Within r2SCAN meta-GGA, the strontium-silicon pair (Sr_Hf–Si_Hf) in polar orthorhombic hafnia (Pca2_1) (remark: some electrons of Si_Hf–Sr_Hf(-4) may be the host's own) is found to have a transition level above valence band (-2/-4) of 4.73 eV.

Interstitial Mg in Ca2Mg(PO4)2·2H2O (P-1) was studied in HSE06 hybrid DFT (remark: further charges may be stable), where its transition level above valence band (+2/0) equals 4.16 eV and its transition level below conduction band (+2/0) equals 3.31 eV.

Interstitial oxygen (O_i) in Ga3AlO6 (R-3) was studied in r²SCAN with HSE06 band edges, where its transition level above valence band (+2/+1) equals 0.74 eV, its transition level below conduction band (+2/+1) equals 4.54 eV, its transition level above valence band (+1/0) equals 1.40 eV, its transition level below conduction band (+1/0) equals 3.88 eV, its transition level above valence band (0/-2) equals 3.48 eV and its transition level below conduction band (0/-2) equals 1.79 eV.

Within r²SCAN with HSE06 band edges, nitrogen on the sulfur site (N_S) in Cu2HgSiTeS3 (Cm) (2a position with (x, y, z) = (0.89, 0, 0.73)) (remark: further charges may be stable) is found to have a transition level above valence band (0/-1) of 0.58 eV and a transition level below conduction band (0/-1) of 0.63 eV.

Nitrogen on the oxygen site (N_O) in Ca2V2O7 (calcium pyrovanadate) (C2/m) (direct coordinates 0 0 0.5, Wyckoff symbol 2c) was studied in HSE06 hybrid DFT, where its transition level above valence band (+3/+2) equals 0.96 eV and its transition level below conduction band (+3/+2) equals 3.82 eV.

Within r²SCAN with HSE06 band edges, a vacancy on the phosphorus sublattice (V_P) in Cu2P7 (C2/m) (Wyckoff position 8j (0.02, 0.25, 0.58)) (remark: further charges may be stable) is found to have a transition level above valence band (0/-1) of 1.14 eV and a transition level below conduction band (0/-1) of 0.15 eV.

A hydrogen interstitial (H_i) in Bi4Ta2O11 (P-1) was studied in HSE06 hybrid DFT, where its transition level above valence band (+1/-1) equals 3.27 eV and its transition level below conduction band (+1/-1) equals 0.79 eV.

Within r²SCAN+rVV10 with HSE06 band edges, lithium on the cadmium site (Li_Cd) in HgCd2Se2S (Cmc2_1) is found to have a transition level above valence band (0/-1) of 0.04 eV and a transition level below conduction band (0/-1) of 1.16 eV.

Interstitial oxygen (O_i) in alpha-quartz silica was studied in PBE0, where its transition level above valence band (+1/0) equals 1.51 eV, its transition level above valence band (0/-1) equals 4.53 eV and its transition level above valence band (-1/-2) equals 4.95 eV.

Co on Mg's site in Mg3ZnO4 (P-43m) was studied in r²SCAN with HSE06 band edges (remark: further charges may be stable), where its transition level above valence band (+2/+1) equals 0.57 eV, its transition level below conduction band (+2/+1) equals 3.89 eV, its transition level above valence band (+1/0) equals 2.17 eV and its transition level below conduction band (+1/0) equals 2.29 eV.

Within r²SCAN with HSE06 band edges, Mg on Y's site in orthorhombic Y2TiO5 (Pnma) (site 4c at 0.12 0.25 0.22) is found to have a transition level above valence band (0/-1) of 1.25 eV and a transition level below conduction band (0/-1) of 3.94 eV.

Y on Sn's site in YSnF7 (P21/c) was studied in DD-RSH-CAM (remark: further charges may be stable), where its transition level above valence band (0/-1) equals 4.46 eV and its transition level below conduction band (0/-1) equals 7.55 eV.

Chlorine on the oxygen site (Cl_O) in LaSb5O12 (R-3m) (Wyckoff position 18h (0.13, 0.87, 0.72)) was studied in DD-RSH-CAM, where its transition level above valence band (+1/-1) equals 4.26 eV and its transition level below conduction band (+1/-1) equals 1.53 eV.

Within r²SCAN with HSE06 band edges, N on O's site in YBiO3 (R3c) (remark: further charges may be stable) is found to have a transition level above valence band (+3/+1) of 1.09 eV, a transition level below conduction band (+3/+1) of 3.21 eV, a transition level above valence band (+1/0) of 1.27 eV, a transition level below conduction band (+1/0) of 3.03 eV, a transition level above valence band (0/-1) of 1.30 eV and a transition level below conduction band (0/-1) of 3.00 eV.

Cobalt on the lithium site (Co_Li) in Li8Nb2O9 (P-1) (Wyckoff 2i, at 0.29 0.63 0.05 in direct coordinates) was studied in r²SCAN with HSE06 band edges (remark: further charges may be stable), where its transition level above valence band (+1/0) equals 3.56 eV and its transition level below conduction band (+1/0) equals 1.38 eV.

Within r²SCAN with HSE06 band edges, a lutetium-on-germanium antisite (Lu_Ge) in Lu2Ge2O7 (lutetium pyrogermanate) (P-1) (Wyckoff 2i, at 0.23 0.94 0.35 in direct coordinates) is found to have a transition level above valence band (+2/+1) of 0.84 eV, a transition level below conduction band (+2/+1) of 4.47 eV, a transition level above valence band (0/-1) of 1.75 eV and a transition level below conduction band (0/-1) of 3.55 eV.